Computed values

Compound & Space group & Case & Theory & Remark & Result \\
\hline
HfO2 (polar orthorhombic, No. 29) doped with Sc and Mo on 12.5% and 6.25% of the cation sites respectively & - & stress-free, Hf26Sc4Mo2O64 SQS supercell, one configuration & r²SCAN+rVV10 & - & volume per cation 33.00 Å³; d_polar, anion average, referenced to fluorite sites 0.268 Å \\
Cu & Fm-3m, No. 225 & periodically ordered alloy containing 1 Be_Cu per 16 Cu lattice sites, neutral Cu15Be cell of space group Im-3m, uniaxial tension along [110], other stress components relaxed & r2SCAN meta-GGA & not checked against measurements; earlier instabilities weren't tested & tensile σ_ideal (first true-stress peak) 4.72 GPa; engineering strain at the peak of the tensile stress–strain curve 6.2 %; relative change in ideal tensile strength (ITS) compared with the undoped material -13.2 % \\